With SCAN, we obtain for AuAl in #227 a lowest optical phonon frequency at Γ (imaginary shown as negative) of 47.43 cm⁻¹. Calculations on Gd2O3 in P-3m1 (on the lattice of La2O3) with GGA-PBE (remark: doubtful) yield a lowest optical phonon frequency at Γ (imaginary shown as negative) of -48.48 cm⁻¹. With PET-OMAD-S (machine-learned potential), we obtain for NbSiC2 in #160 a lowest optical phonon frequency at Γ (imaginary shown as negative) of 143.6 cm⁻¹. Calculations on Ga3NPAs in #156 with PET-OMAD-S (machine-learned potential) yield a lowest optical phonon frequency at Γ (imaginary shown as negative) of 55.33 cm⁻¹.